Calculated properties

We ran r²SCAN+rVV10 on Tl₃InNp₂Se₆ (No. 12) and found that its enthalpy of formation is -1.09 eV atom⁻¹.